Within HSEsol, Au4In9Pd11 (Cmmm, No. 65) is found to have a density of states N(E) averaged over approximately E_F ± 0.4 eV of 0.287 states/eV per atom.
Within SG4, AsIn4NP2 (Cm, No. 8) is found to have a computed band gap of 0.00 eV.
alpha-O4Sr2V was studied in PBEsol, where its density of states N(E) averaged over approximately E_F ± 0.4 eV equals 0.295 states/eV per atom, its spin polarisation in the vicinity of the Fermi level equals 70.39 % and its largest local magnetic moment (spin contribution) equals 0.595 μ_B.
Within PBEsol+DMFT, the V(Co)^0 defect (next to 8 Co and 4 Fe) in Co2FePt (P4mm, No. 99) (32-site supercell) is found to have a largest screened d-shell local moment in the paramagnetic phase of 2.463 μ_B and a max. d-shell μ_inst of 2.740 μ_B.
HfNbIn (I4mm) was studied in r²SCAN, where its cell length a equals 3.566 Å, its unit cell dimension c equals 9.638 Å, its mass density equals 10.47 g/cm3, its average distance from each atom to its closest neighbor equals 2.959 Å and its separation of the closest pair of atoms equals 2.954 Å.
Sn3Ge11 (R3m) was studied in PBEsol, where its density of states N(E) averaged over approximately E_F ± 0.4 eV equals 0.075 states/eV per atom.
Within LDA, the v(In)^0 defect (site 1 of 2) in In2O6VZn (P1, No. 1) (30-site supercell) is found to have a total spin magnetic moment of the cell of 0.000 μ_B and a largest local magnetic moment (spin contribution) of 0.000 μ_B.
Within HSE06, the Hf(Ti) defect (next to 3 Al, 12 Mn and 1 Ti) in AlMn8Ti3 (P3m1, No. 156) (substitution level 1/9) (remark: doubtful: the cells may differ in a second way, such as a distortion that only some of them made, so their differences needn't come from the stated change) is found to have a density of states N(E) averaged over approximately E_F ± 0.4 eV of 0.577 states/eV per atom.